Computed values

According to r²SCAN, Cr2CoSe4 [C2/m] has a net magnetic moment of 0.00 μB/atom.

According to r²SCAN, SrSi2 [R-3m] has a net magnetic moment of 0.00 μB/atom.